Calculations on the V<sub>Hf</sub> defect in hafnium silicate (space group I4<sub>1</sub>/amd, No. 141) (total magnetic moment 1 μB for q = -3 and 0 μB for q = -4) with HISS (remark: one charge is never the lowest (negative U); such values missed their lab check) yield a lattice relaxation energy in charge state -3, starting from the relaxed structure of charge state -4 of 1.46 eV, a Huang–Rhys factor for lattice relaxation after the charge-state change -4 → -3, evaluated in charge state -3 of 34, an accepting-mode phonon energy ħΩ for charge state -3, along the -3/-4 configuration coordinate of 37 meV, a lattice relaxation energy in charge state -4, starting from the relaxed structure of charge state -3 of 1.71 eV, a Huang–Rhys factor for lattice relaxation after the charge-state change -3 → -4, evaluated in charge state -4 of 35 and an accepting-mode phonon energy ħΩ for charge state -4, along the -3/-4 configuration coordinate of 45 meV.
Calculations on interstitial C in β-Si3N4 (space group P63/m) (net spin 1 μB at charge +1 and 2 μB at charge 0, in a metastable form at charge +1) with DD-r2SCAN (remark: such values missed their lab check) yield a lattice relaxation energy in charge state 0, starting from the relaxed structure of charge state +1 of 2.83 eV.
Calculations on the Ir<sub>i</sub> defect in monoclinic hafnium oxide (total magnetic moment 2 μB for q = +5 and 1 μB for q = +4) with HISS (remark: an unsure charge correction; such values missed their lab check) yield a lattice relaxation energy in charge state +5, starting from the relaxed structure of charge state +4 of 0.96 eV, a Huang–Rhys factor for lattice relaxation after the charge-state change +4 → +5, evaluated in charge state +5 of 24, an accepting-mode phonon energy ħΩ for charge state +5, along the +5/+4 configuration coordinate of 33 meV, a lattice relaxation energy in charge state +4, starting from the relaxed structure of charge state +5 of 1.02 eV, a Huang–Rhys factor for lattice relaxation after the charge-state change +5 → +4, evaluated in charge state +4 of 25 and an accepting-mode phonon energy ħΩ for charge state +4, along the +5/+4 configuration coordinate of 33 meV.
Calculations on the Ti<sub>i</sub> defect in 4H-silicon carbide (total magnetic moment 1 μB for q = +3 and 2 μB for q = +2) with DFT-HSE06 (remark: such values missed their lab check) yield a lattice relaxation energy in charge state +3, starting from the relaxed structure of charge state +2 of 0.38 eV, a Huang–Rhys factor for lattice relaxation after the charge-state change +2 → +3, evaluated in charge state +3 of 7.1, an accepting-mode phonon energy ħΩ for charge state +3, along the +3/+2 configuration coordinate of 46 meV, a lattice relaxation energy in charge state +2, starting from the relaxed structure of charge state +3 of 0.45 eV, a Huang–Rhys factor for lattice relaxation after the charge-state change +3 → +2, evaluated in charge state +2 of 7.7 and an accepting-mode phonon energy ħΩ for charge state +2, along the +3/+2 configuration coordinate of 51 meV.
With DFT-HSE06, we obtain for the In<sub>Si</sub> defect in diamond cubic silicon (total magnetic moment 1 μB for q = 0 and 0 μB for q = -1) (remark: depends on the cell's size; such values missed their lab check) a lattice relaxation energy in charge state 0, starting from the relaxed structure of charge state -1 of 0.03 eV, a Huang–Rhys factor for lattice relaxation after the charge-state change -1 → 0, evaluated in charge state 0 of 1.3, an accepting-mode phonon energy ħΩ for charge state 0, along the 0/-1 configuration coordinate of 22 meV, a lattice relaxation energy in charge state -1, starting from the relaxed structure of charge state 0 of 0.05 eV, a Huang–Rhys factor for lattice relaxation after the charge-state change 0 → -1, evaluated in charge state -1 of 1.7 and an accepting-mode phonon energy ħΩ for charge state -1, along the 0/-1 configuration coordinate of 28 meV.
Calculations on the H<sub>i</sub>–Sn<sub>Ga</sub> center in IGZO (space group P2/m, No. 10) (ordered-cation model, N↑ − N↓ equivalent to 1 μB at q = +1 and 0 μB at q = 0, q = +1 not in its lowest-energy configuration but a metastable one) with DD-r2SCAN (remark: one charge is never the lowest (negative U); the pair isn't bound at some charges; such values missed their lab check) yield a lattice relaxation energy in charge state +1, starting from the relaxed structure of charge state 0 of 1.25 eV and a lattice relaxation energy in charge state 0, starting from the relaxed structure of charge state +1 of 1.84 eV.
Calculations on the Ga<sub>Si</sub> defect in low quartz (silica) (total magnetic moment 1 μB for q = 0 and 0 μB for q = -1) with DFT-HSE06 (remark: such values missed their lab check) yield a lattice relaxation energy in charge state 0, starting from the relaxed structure of charge state -1 of 0.87 eV, a Huang–Rhys factor for lattice relaxation after the charge-state change -1 → 0, evaluated in charge state 0 of 20, an accepting-mode phonon energy ħΩ for charge state 0, along the 0/-1 configuration coordinate of 31 meV, a lattice relaxation energy in charge state -1, starting from the relaxed structure of charge state 0 of 1.62 eV, a Huang–Rhys factor for lattice relaxation after the charge-state change 0 → -1, evaluated in charge state -1 of 33 and an accepting-mode phonon energy ħΩ for charge state -1, along the 0/-1 configuration coordinate of 42 meV.
With DD-r2SCAN, we obtain for the S<sub>O</sub> defect in m-zirconia (at the O site with 3 Zr neighbors (average distance 2.09 Å), spin moment 0 μB in the +4 charge state and 1 μB in the +3 charge state) (remark: it has rearranged away from the named sites; one charge is never the lowest (negative U); a lower electronic state was found; such values missed their lab check) a lattice relaxation energy in charge state +4, starting from the relaxed structure of charge state +3 of 2.81 eV and a lattice relaxation energy in charge state +3, starting from the relaxed structure of charge state +4 of 1.79 eV.
Calculations on interstitial N in wurtzite ZnO (space group P63mc) (net spin 1 μB at charge +2 and 2 μB at charge +1, in a metastable form at charge +2) with DD-r2SCAN (remark: one charge is never the lowest (negative U); from an extrapolated curve; such values missed their lab check) yield a lattice relaxation energy in charge state +2, starting from the relaxed structure of charge state +1 of 1.17 eV and a Huang–Rhys factor for lattice relaxation after the charge-state change +1 → +2, evaluated in charge state +2 of 43.
With HISS, we obtain for the Ru<sub>Al</sub> defect in α-alumina (total magnetic moment 3 μB for q = +2 and 2 μB for q = +1) (remark: such values missed their lab check) a lattice relaxation energy in charge state +2, starting from the relaxed structure of charge state +1 of 1.07 eV, a Huang–Rhys factor for lattice relaxation after the charge-state change +1 → +2, evaluated in charge state +2 of 12, an accepting-mode phonon energy ħΩ for charge state +2, along the +2/+1 configuration coordinate of 79 meV, a lattice relaxation energy in charge state +1, starting from the relaxed structure of charge state +2 of 1.10 eV, a Huang–Rhys factor for lattice relaxation after the charge-state change +2 → +1, evaluated in charge state +1 of 12 and an accepting-mode phonon energy ħΩ for charge state +1, along the +2/+1 configuration coordinate of 81 meV.
With HISS, we obtain for the Au<sub>i</sub> defect in α-gallium nitride (spin state with total moment 0 μB for defect charge +1 and 1 μB for defect charge 0, metastable form of the defect at charge +1) (remark: such values missed their lab check) a lattice relaxation energy in charge state +1, starting from the relaxed structure of charge state 0 of 0.97 eV, a Huang–Rhys factor for lattice relaxation after the charge-state change 0 → +1, evaluated in charge state +1 of 56, an accepting-mode phonon energy ħΩ for charge state +1, along the +1/0 configuration coordinate of 15 meV, an accepting-mode phonon energy ħΩ for charge state 0, along the +1/0 configuration coordinate of 22 meV and a PL band width W(0 K) for hole capture by the 0 state of 0.36 eV.